## Ti3Al25 (R-3m)
r²SCAN results
ρ_calc: 3.07 g/cm3
cohesion energy: 3.87 eV atom⁻¹
D(E_F): 0.388 per eV per atom

## Be4PoTe3 (P-43m)
r²SCAN+rVV10 results
ρ_calc: 5.66 g/cm3
energy above the convex hull of competing phases: 4 meV per atom
cohesion energy: 3.56 eV atom⁻¹

## YIrWO6 (Pna2_1)
r²SCAN results
ρ_calc: 8.74 g/cm3
cohesion energy: 6.38 eV atom⁻¹

## MnP-type iron monophosphide
r²SCAN results
ρ_calc: 6.36 g/cm3
energy above the convex hull of competing phases: -74 meV per atom
cohesion energy: 4.47 eV atom⁻¹
D(E_F): 0.10 per eV per atom
experiment: density = 6.07 g/cm³ (orthorhombic)

## Ta12HgGa3SnC8 (P3m1)
r²SCAN results
ρ_calc: 13.48 g/cm3
energy above the convex hull of competing phases: 35 meV per atom
cohesion energy: 7.31 eV atom⁻¹
D(E_F): 0.22 per eV per atom

## ScInSe2 (P6_3/mmc)
r²SCAN results
ρ_calc: 5.19 g/cm3
energy above the convex hull of competing phases: 37 meV per atom
cohesion energy: 4.24 eV atom⁻¹

## Si16S31 (P1)
r²SCAN+rVV10 results
ρ_calc: 2.33 g/cm3
energy above the convex hull of competing phases: 42 meV per atom
cohesion energy: 4.37 eV atom⁻¹

## AgSbTeO6 (P312)
r²SCAN results
ρ_calc: 6.06 g/cm3
energy above the convex hull of competing phases: -23 meV per atom
cohesion energy: 3.82 eV atom⁻¹

## Ti2AgHg (P4/nmm)
r²SCAN results
ρ_calc: 9.26 g/cm3
cohesion energy: 3.18 eV atom⁻¹
D(E_F): 0.50 per eV per atom

## Y2TeSe (P63/mmc)
r²SCAN+rVV10 results
ρ_calc: 6.10 g/cm3
energy above the convex hull of competing phases: -30 meV per atom
cohesion energy: 5.32 eV atom⁻¹
D(E_F): 0.27 per eV per atom

## NiCu2Be2 (P4/mmm)
r²SCAN results
ρ_calc: 7.05 g/cm3
energy above the convex hull of competing phases: 9 meV per atom
cohesion energy: 4.23 eV atom⁻¹
D(E_F): 0.34 per eV per atom

## Mo2Pt (C2/m)
r²SCAN results
ρ_calc: 13.90 g/cm3
energy above the convex hull of competing phases: 88 meV per atom
cohesion energy: 5.79 eV atom⁻¹
D(E_F): 0.64 per eV per atom